At the r2SCAN+U level, Mg14TiVO16 (magnesium titanium vanadium oxide) (Pmmm) shows a C44 of 133 GPa, a C55 of 146 GPa and a C66 of 133 GPa.

According to HSE06, RbCrBr3 (rubidium chromium bromide) (P-1) has a highest Cr on-site moment magnitude within atom-centered spheres of 3.55 μ_B.

At the r2SCAN level, Ca3IrC4 (calcium iridium carbide) (C2/m) shows a Ca 3d projected DOS at the Fermi level (states/eV per Ca atom) of 0.22, an Ir 5d projected DOS at the Fermi level (states/eV per Ir atom) of 0.23 and a C 2p projected DOS at the Fermi level (states/eV per C atom) of 0.18.

According to r2SCAN, Pb2ZrTiO6 (P4mm) has an electron effective mass in the ab plane of 0.75 m0.